Computed values

Q: What does r2SCAN-D4//ωB97X-D3(BJ) give for OH⁻ formation from gaseous InF2(OH) by electron-induced ion-pair dissociation, leaving InF2⁺ (remark: not checked against measurements)?
A: The 0 K thermochemical limit for the reaction is 10.72 eV.

Task: estimate the PBE0-D3(BJ)//ωB97X-D3(BJ) result for the gas-phase dissociative ionization e⁻ + MoO(Me-amd) → MoO⁺ + Me-amd + 2 e⁻ (Me-amd: N,N'-dimethylacetamidinato) (remark: not checked against measurements; a ground state's spin is unsure).
Answer: 0 K thermochemical limit for the reaction 12.12 eV

Q: What does ωB97M-V//ωB97X-D3(BJ) give for the gas-phase dissociative ionization e⁻ + ZrCp(OH)3 → Zr(OH)3 + Cp⁺ + 2 e⁻ (remark: not checked against measurements)?
A: The 0 K thermochemical limit for the reaction is 12.27 eV.

Task: estimate the PBE0-D3(BJ)//ωB97X-D3(BJ) result for dissociative electron attachment to gas-phase C2H5Br yielding Br⁻ and C2H5 (parent molecule: bromoethane) (remark: not checked against measurements).
Answer: 0 K thermochemical limit for the reaction -0.33 eV

Q: What does r2SCAN-D4//ωB97X-D3(BJ) give for the gas-phase ion-pair formation e⁻ + LaCl3(AsH3) → LaCl2(AsH3)⁺ + Cl⁻ + e⁻ (remark: not checked against measurements)?
A: The 0 K thermochemical limit for the reaction is 7.19 eV.

Q: What does r2SCAN-D4//ωB97X-D3(BJ) give for the gas-phase dissociative ionization e⁻ + HfF(OH)3 → Hf(OH)3⁺ + F + 2 e⁻ (remark: not checked against measurements)?
A: The 0 K thermochemical limit for the reaction is 13.34 eV.

Q: What does B2GP-PLYP-D3(BJ)//ωB97X-D3(BJ) give for the gas-phase dissociative electron attachment e⁻ + n-C3F7I → C2F5 + CF2I⁻ (parent molecule: heptafluoro-1-iodopropane) (remark: not checked against measurements)?
A: The 0 K thermochemical limit for the reaction is 1.20 eV.

Q: What does B2GP-PLYP-D3(BJ)//ωB97X-D3(BJ) give for the gas-phase dissociative electron attachment e⁻ + BCl2(AsH3) → BCl(AsH3) + Cl⁻ (remark: not checked against measurements; a ligand is only loosely held, with no true bond)?
A: The 0 K thermochemical limit for the reaction is 0.39 eV.

Task: estimate the r2SCAN-D4//ωB97X-D3(BJ) result for O⁻ formation from gaseous OsO4 by electron-induced ion-pair dissociation, leaving OsO3⁺ (remark: not checked against measurements).
Answer: 0 K thermochemical limit for the reaction 14.50 eV

Q: What does PBE0-D3(BJ)//ωB97X-D3(BJ) give for the gas-phase dissociative ionization e⁻ + WO2(OiPr)2 → WO(OiPr)2⁺ + O + 2 e⁻ (remark: not checked against measurements)?
A: The 0 K thermochemical limit for the reaction is 13.76 eV.

Task: estimate the CCSD(T)//ωB97X-D3(BJ) result for the gas-phase DEA reaction e⁻ + LuI → Lu + I⁻ (remark: not checked against measurements; an atom's spin-orbit lowering may be too small).
Answer: 0 K thermochemical limit for the reaction 1.07 eV

Q: What does PBE0-D3(BJ)//ωB97X-D3(BJ) give for the gas-phase dissociative electron attachment e⁻ + Zr(NMe2)2(OH)2 → Zr(NMe2)2(OH)⁻ + OH (remark: not checked against measurements)?
A: The 0 K thermochemical limit for the reaction is 5.11 eV.

Task: estimate the r2SCAN-D4//ωB97X-D3(BJ) result for the gas-phase dissociative ionization e⁻ + Ir(NH2) → Ir + NH2⁺ + 2 e⁻ (remark: not checked against measurements).
Answer: 0 K thermochemical limit for the reaction 14.28 eV

Task: estimate the ωB97M-V//ωB97X-D3(BJ) result for the gas-phase dissociative ionization e⁻ + MoHCl4 → MoCl4 + H⁺ + 2 e⁻ (remark: not checked against measurements).
Answer: 0 K thermochemical limit for the reaction 14.69 eV

Q: What does B2GP-PLYP-D3(BJ)//ωB97X-D3(BJ) give for the gas-phase ion-pair formation e⁻ + SiMeF2 → SiF2⁻ + CH3⁺ + e⁻ (remark: not checked against measurements)?
A: The 0 K thermochemical limit for the reaction is 11.30 eV.

Task: estimate the B2GP-PLYP-D3(BJ)//ωB97X-D3(BJ) result for electron-attachment-induced OH loss from gas-phase CF3SO3H giving CF3SO2⁻ (parent molecule: trifluoromethanesulfonic acid) (remark: not checked against measurements).
Answer: 0 K thermochemical limit for the reaction 0.23 eV

Task: estimate the r2SCAN-D4//ωB97X-D3(BJ) result for OH⁻ formation from gaseous MoO2(OH)2 by electron-induced ion-pair dissociation, leaving MoO2(OH)⁺ (remark: not checked against measurements).
Answer: 0 K thermochemical limit for the reaction 11.94 eV

Task: estimate the ωB97M-V//ωB97X-D3(BJ) result for the gas-phase dissociative electron attachment e⁻ + InH2(tBu) → InH2⁻ + tBu (remark: not checked against measurements).
Answer: 0 K thermochemical limit for the reaction 0.85 eV

Task: estimate the B2GP-PLYP-D3(BJ)//ωB97X-D3(BJ) result for the gas-phase dissociative electron attachment e⁻ + GaH(NH3) → Ga(NH3) + H⁻ (remark: not checked against measurements).
Answer: 0 K thermochemical limit for the reaction 2.24 eV

Q: What does CCSD(T)//ωB97X-D3(BJ) give for the gas-phase electron-impact dissociative ionization e + TiOF → TiF⁺ + O + 2e (remark: not checked against measurements; some of this molecule's thresholds have a large triples correction)?
A: The 0 K thermochemical limit for the reaction is 13.95 eV.

Q: What does ωB97M-V//ωB97X-D3(BJ) give for the gas-phase ion-pair formation e⁻ + CClI3 → CI3⁺ + Cl⁻ + e⁻ (remark: not checked against measurements)?
A: The 0 K thermochemical limit for the reaction is 6.79 eV.

Q: What does r2SCAN-D4//ωB97X-D3(BJ) give for dissociative electron attachment to gas-phase RuO2H yielding H⁻ and RuO2 (remark: not checked against measurements)?
A: The 0 K thermochemical limit for the reaction is 2.38 eV.

Task: estimate the PBE0-D3(BJ)//ωB97X-D3(BJ) result for the gas-phase dissociative electron attachment e⁻ + SbH2Me → SbH2⁻ + CH3 (remark: not checked against measurements).
Answer: 0 K thermochemical limit for the reaction 1.06 eV

Task: estimate the B2GP-PLYP-D3(BJ)//ωB97X-D3(BJ) result for H⁻ formation from gaseous CH2CN by electron-induced ion-pair dissociation, leaving CHCN⁺ (parent molecule: cyanomethyl radical) (remark: not checked against measurements; spin-contaminated).
Answer: 0 K thermochemical limit for the reaction 14.61 eV